Calculated properties

At the RPBE//rev-vdW-DF2 level, the SiH3Cl* → SiH3* + Cl* step on CsCl-type RuSi(110) with Ru/Si termination and 16.5 Ru atoms nm⁻² of precoverage (surface cell area 0.97 nm²) (remark: the surface itself rearranges; the program warned about an electronic state; only an estimate, as no saddle converged; a reactant or product has no intact minimum; it binds differently on the clean surface) shows a transition-state destabilisation relative to the clean surface, both energies referenced to the gas (positive = less stable) of 0.02 eV.
According to optB88-vdW//rev-vdW-DF2, the reaction CH3CH2OH* → CH3CHOH* + H* on Ru(0001) precovered with 2.9 CH2CHCH2 per nm² (1.02 nm² cell) (remark: the same calculation in rev-vdW-DF2 missed its lab check on clean surfaces' barriers; it binds differently on the clean surface) has a transition-state destabilisation relative to the clean surface, both energies referenced to the gas (positive = less stable) of 0.38 eV.
At the optB88-vdW//rev-vdW-DF2 level, the Langmuir–Hinshelwood step Ir(CH2CHCH2)(CO)3* + O* → Ir(CH2CHCH)(CO)3* + OH* on the (211) surface of Ir precovered with 7.7 O per nm² (surface cell area 1.82 nm²) (remark: the same calculation in rev-vdW-DF2 missed its lab check on clean surfaces' barriers; only an estimate, as no saddle converged; the clean surface's cell may differ in width) shows a transition-state destabilisation relative to the clean surface, both energies referenced to the gas (positive = less stable) of 2.09 eV.
According to r2SCAN+rVV10//rev-vdW-DF2, the reaction SiH(CH3)3* → Si(CH3)3* + H* on Mo(110) precovered with 5.3 I per nm² (1.12 nm² cell) (remark: the same calculation in rev-vdW-DF2 missed its lab check on clean surfaces' barriers; the clean surface's value is doubtful; it binds differently on the clean surface) has a transition-state destabilisation relative to the clean surface, both energies referenced to the gas (positive = less stable) of 0.53 eV.
According to r2SCAN+rVV10//rev-vdW-DF2, CoH(PF3)4* + H* -> Co(PF3)4* + H2* on Co/Si-terminated CoSi(100), H precoverage 10.2 per nm² (surface cell area 1.56 nm²) (remark: the same calculation in rev-vdW-DF2 missed its lab check on clean surfaces' barriers; the slab's lower magnetic state isn't used; the clean surface's cell may differ in width) has a transition-state destabilisation relative to the clean surface, both energies referenced to the gas (positive = less stable) of 0.63 eV.
According to r2SCAN+rVV10//rev-vdW-DF2, Si3H8* → SiH3SiH2SiH2* + H* on Ni/Si-terminated NiSi(111) with 1.3 iPr-amd per nm² (1.54 nm² cell, iPr-amd: N,N'-diisopropylacetamidinate) (remark: the same calculation in rev-vdW-DF2 missed its lab check on clean surfaces' barriers; getting through the layer probably has a higher barrier; the clean surface's cell may differ in width; the top lies below the separated reactants or products) has a transition-state destabilisation relative to the clean surface, both energies referenced to the gas (positive = less stable) of 0.17 eV.
According to r2SCAN+rVV10//rev-vdW-DF2, IrCl(CO)3* → IrCl(CO)2* + CO* over IrAl(110) terminated by Al and Ir, CH3CH(CH2)CH3 precoverage 2.0 nm⁻² (surface cell area 1.02 nm²) (remark: the same calculation in rev-vdW-DF2 missed its lab check on clean surfaces' barriers; the clean surface's value is doubtful; further bonds break past the saddle) has a transition-state destabilisation relative to the clean surface, both energies referenced to the gas (positive = less stable) of -0.18 eV.
At the optB88-vdW//rev-vdW-DF2 level, the reaction SiH2Cl2* → SiH2Cl* + Cl* on Si-terminated TaSi2(10-12) precovered with 3.9 N(CH3)2 per nm² (surface cell area 1.53 nm²) (remark: the same calculation in rev-vdW-DF2 missed its lab check on clean surfaces' barriers; the layer rearranges into a higher form than its reference, and a lower one may exist; it binds differently on the clean surface; further bonds break past the saddle) shows a transition-state destabilisation relative to the clean surface, both energies referenced to the gas (positive = less stable) of 0.92 eV.
According to RPBE//rev-vdW-DF2, the reaction Ni(iPr-dad)2* → Ni(CH3CH(CH3)NCHCHNC(CH3)CH3)(iPr-dad)* + H* on Al/Ni-terminated NiAl(110) precovered with 1.8 CH3CH(CH2)CH3 per nm² (1.64 nm² cell, iPr-dad: 1,4-diisopropyl-1,4-diazabutadiene) has a transition-state destabilisation relative to the clean surface, both energies referenced to the gas (positive = less stable) of 0.68 eV.
According to r2SCAN+rVV10//rev-vdW-DF2, the surface reaction SiH3N(CH3)2_ad → SiH2N(CH3)2_ad + H_ad on Si-terminated NiSi2(111) in the presence of 15.6 coadsorbed Ni per nm² (surface cell area 1.15 nm²) (remark: the same calculation in rev-vdW-DF2 missed its lab check on clean surfaces' barriers; it binds differently on the clean surface) has a transition-state destabilisation relative to the clean surface, both energies referenced to the gas (positive = less stable) of -1.54 eV.
At the rev-vdW-DF2 level, the reaction Rh(acac)(cod)* → Rh(cod)* + acac* on Rh(211) precovered with 7.9 O per nm² (1.78 nm² cell, acac: acetylacetonate, cod: 1,5-cyclooctadiene) (remark: this method missed its lab check on clean surfaces' barriers; the clean surface was searched harder than the layer; only an estimate, as no saddle converged; it binds differently on the clean surface) shows a transition-state destabilisation relative to the clean surface, both energies referenced to the gas (positive = less stable) of 2.16 eV.
At the r2SCAN+rVV10//rev-vdW-DF2 level, the elementary step CH3C(O)CHC(CH2)O* → CH3C(O)CHCCH2* + O* on the Si-precovered (15.8 per nm²) Si-terminated PtSi(011) surface, axes b < a < c (surface cell area 1.58 nm²) (remark: the same calculation in rev-vdW-DF2 missed its lab check on clean surfaces' barriers; the surface itself rearranges; the layer rearranges into a higher form than its reference, and a lower one may exist; the search may have missed a lower arrangement of the layer; the barrier may be too low, as DFT didn't follow the whole path; the clean surface was searched harder than the layer) shows a transition-state destabilisation relative to the clean surface, both energies referenced to the gas (positive = less stable) of 0.09 eV.
At the rev-vdW-DF2 level, the reaction MoOCl4* → MoCl4* + O* on Si-terminated tetragonal MoSi2(112) precovered with 3.2 N(CH3)2 per nm² (1.24 nm² cell) (remark: this method missed its lab check on clean surfaces' barriers; only an estimate, as no saddle converged; the clean surface's value is doubtful) shows a transition-state destabilisation relative to the clean surface, both energies referenced to the gas (positive = less stable) of 0.08 eV.
At the RPBE//rev-vdW-DF2 level, the reaction Co(tmeda)Cl2* → Co(CH3N(CH3)CH2CHN(CH3)CH3)Cl2* + H* on Si-terminated CoSi2(111) precovered with 6.1 I per nm² (1.49 nm² cell, tmeda: tetramethylethylenediamine) (remark: the barrier may be too high, as the path starts above the reactants' lowest state; the layer rearranges into a higher form than its reference, and a lower one may exist; the search may have missed a lower arrangement of the layer; the clean surface was searched harder than the layer; it binds differently on the clean surface; the clean surface's value is doubtful) shows a transition-state destabilisation relative to the clean surface, both energies referenced to the gas (positive = less stable) of 3.81 eV.
According to optB88-vdW//rev-vdW-DF2, the reaction Al(CH3)3* → Al(CH3)2* + CH3* on Al-terminated RuAl(100) precovered with 1.9 dmbd per nm² (1.61 nm² cell, dmbd: 2,3-dimethylbutadiene) (remark: the same calculation in rev-vdW-DF2 missed its lab check on clean surfaces' barriers; the clean surface's cell may differ in width) has a transition-state destabilisation relative to the clean surface, both energies referenced to the gas (positive = less stable) of 0.49 eV.
At the rev-vdW-DF2 level, the reaction Al(CH3)3* → Al(CH3)2* + CH3* on Al-terminated θ-CuAl2(001) precovered with 2.2 Me-amd per nm² (1.83 nm² cell, Me-amd: N,N'-dimethylacetamidinate) (remark: this method missed its lab check on clean surfaces' barriers; the layer has a lower arrangement that the search missed; the clean surface's cell may differ in width) shows a transition-state destabilisation relative to the clean surface, both energies referenced to the gas (positive = less stable) of 0.10 eV.
According to RPBE//rev-vdW-DF2, TiBr4* → TiBr3* + Br* on Al-terminated Al3Ti(110) with 17.1 Al/nm² preadsorbed (surface cell area 1.4 nm²) (remark: DFT didn't follow the whole path; it binds differently on the clean surface; the clean surface's value is doubtful) has a transition-state destabilisation relative to the clean surface, both energies referenced to the gas (positive = less stable) of 1.10 eV.
At the RPBE//rev-vdW-DF2 level, the reaction Si2H6* + Cl* → SiH3SiH2* + HCl* on Si-terminated IrSi(011) (axes b < a < c) precovered with 8.9 Cl per nm² (surface cell area 1.57 nm²) (remark: it binds differently on the clean surface) shows a transition-state destabilisation relative to the clean surface, both energies referenced to the gas (positive = less stable) of 2.31 eV.
At the optB88-vdW//rev-vdW-DF2 level, the reaction Si2H6* → SiH3SiH2* + H* on Si-terminated C54-TiSi2(111) precovered with 3.9 (Cp) per nm² (surface cell area 1.82 nm²) (remark: the same calculation in rev-vdW-DF2 missed its lab check on clean surfaces' barriers; the layer has a lower arrangement that the search missed; the saddle has no imaginary mode on a rigid slab; getting through the layer probably has a higher barrier; it binds differently on the clean surface; the clean surface's cell may differ in width) shows a transition-state destabilisation relative to the clean surface, both energies referenced to the gas (positive = less stable) of 0.93 eV.
At the r2SCAN+rVV10//rev-vdW-DF2 level, the reaction SiH3N(CH3)2* → SiH2N(CH3)2* + H* on Si-terminated Mo3Si(110) precovered with 5.9 I per nm² (1.35 nm² cell) (remark: the same calculation in rev-vdW-DF2 missed its lab check on clean surfaces' barriers; the layer rearranges into a higher form than its reference, and a lower one may exist; getting through the layer probably has a higher barrier; it binds differently on the clean surface) shows a transition-state destabilisation relative to the clean surface, both energies referenced to the gas (positive = less stable) of 2.81 eV.
According to rev-vdW-DF2, the reaction Co(tmeda)* → Co(CH3N(CH2)CH2CH2N(CH3)CH3)* + H* on Al/Co-terminated CoAl(110) precovered with 5.5 AlCl per nm² (0.91 nm² cell, tmeda: tetramethylethylenediamine) (remark: this method missed its lab check on clean surfaces' barriers; it binds differently on the clean surface) has a transition-state destabilisation relative to the clean surface, both energies referenced to the gas (positive = less stable) of 0.74 eV.
According to rev-vdW-DF2, the reaction ScCp2Cl* → Sc(cyclo[CCHCHCHCH])CpCl* + H* on Al/Sc-terminated Al3Sc(111) precovered with 3.4 CH3CH(CH2)CH3 per nm² (surface cell area 2.03 nm²) (remark: this method missed its lab check on clean surfaces' barriers; it binds differently on the clean surface) has a transition-state destabilisation relative to the clean surface, both energies referenced to the gas (positive = less stable) of 1.87 eV.